First-principles data

Formula; Symmetry; System; Functional; Remark; log10 of the equilibrium concentration of dissolved Br in atoms per host atom at 100 °C; log10 of the equilibrium concentration of dissolved Br in atoms per host atom at 400 °C; log10 of the equilibrium concentration of dissolved Br in atoms per host atom at 800 °C
trigonal ditantalum nitride (Ta2N); P-31m; interstitial Br atom, P_Br2 = 1 bar, solid solution only, compounds not considered; DFT (r2SCAN); "not checked against measurements; the lowest interstitial has a host atom off its site, which may take a high barrier to reach; in the undisturbed crystal it would dissolve less, bind to vacancies more strongly and perhaps move faster; the small cell strains the interstitial, raising its energy"; -108.1; -62.1; -40.8
Ta; Im-3m; Br trapped at a vacancy, vacancies in equilibrium, under 1 bar of Br2, if no compound forms; PBEsol on rescaled r2SCAN geometries; not checked against measurements; -28.4; -17.0; -11.7